non-crystalline InGaZnO4, O atom (bonded to 3 In; 3.42 Å from the defect) at an O vacancy holding one H (charge +1; as H on metal; the missing O was bonded to 3 In and 1 Zn; nearest metals Zn at 1.8 Å, In at 2.1 Å, In at 2.4 Å, In at 2.5 Å and Ga at 3.6 Å)
functional: HSE06 on r2SCAN geometries
remark: such values missed their lab check; a learned potential made the glass
¹⁷O C_Q: 5.05 MHz

monoclinic HfO2(010) between TiN(001) electrodes with 7.5 more O per nm², O atom (bonded to 2 Ti at 1.87 to 1.98 Å and 1 Hf at 2.03 Å; 1.6 Å into the monoclinic HfO2(010) from the electrode's outer plane) in a stack
functional: PBEsol ΔSCF on r2SCAN geometries
remark: atoms' shifts narrowly missed their lab check; one small model of the interface; the oxide's binding energies are probably too high
O 1s CEBE (zero at EF, scale calibrated to one measured line): 529.95 eV

clean TiN(100), Cl atom (bonded to Si) of intact adsorbed Si2Cl6, 0.86 nm⁻² coverage
functional: r2SCAN on r2SCAN+rVV10 geometries
remark: partly dissociated, with a bond stretched by over 18%
atoms-in-molecules (AIM) charge on Cl in the ground state: -0.73 e

initially bare Pt(111), after adsorbing 30.0 O per nm², 0.80 nm² cell
functional: r2SCAN+rVV10
remark: a rebuilt layer, which a real surface needn't reach; from a provisional projection; r2SCAN+rVV10's magnetism here may be an artefact
average ICOHP of the intact Pt–Pt back bonds before surface modification, for a lifted surface Pt that binds 6 added O: -1.17 eV
ICOHP averaged over the remaining back bonds to Pt after the modification step, for a lifted surface Pt bonded to 6 of the added O atoms: -0.03 eV

bare TiN(100) versus amorphous SiO2 with 4.1 OH per nm², initial uptake of MoOF4 after the inhibitor bis(dimethylamino)dimethylsilane (100 Pa; a full layer wherever it stays), precursor at 10 Pa
functional: transition-state theory on r2SCAN+rVV10 (no better than guessing on published processes)
remark: this method missed its lab check on sticking probabilities; first steps on ideal surfaces, not a film's selectivity; one patch of a glass that a learned potential made; the slab has a lower form; this approach missed its lab check on selectivity
log₁₀ of the uptake-rate ratio of TiN(100) to SiO2 at 250 °C: 5.8

Ni(CH2CHCH2)Cp adsorbed on Si-terminated NiSi2(111) precovered with 5.2 I per nm², in-plane cell area 1.15 nm²
functional: optB88-vdW//rev-vdW-DF2
remark: the same calculation in rev-vdW-DF2 missed its lab check on clean surfaces
formation energy (against Ni(CH2CHCH2)Cp(g)): -1.19 eV

ion-pair production in the gas phase (e + TiOCl → TiCl⁺ + O⁻ + e)
functional: PBE0-D3(BJ)//ωB97X-D3(BJ)
remark: not checked against measurements
thermochemical reaction threshold ΔE(0 K): 12.43 eV

clean bixbyite In2O3(111), ligand transfer O* + TiF4 → O-TiF3* + F*, which hands F to a top In atom (originally bonded to 5 O), surface area of 1.78 nm² per cell
functional: ωB97M-V//r2SCAN+rVV10
remark: not checked against measurements; a higher saddle may lie on the way; the ligand ends on another atom
reaction barrier with respect to the adsorbed reactant: 0.49 eV
transition state energy with respect to the separated reactants: -1.45 eV
reverse activation energy: 0.12 eV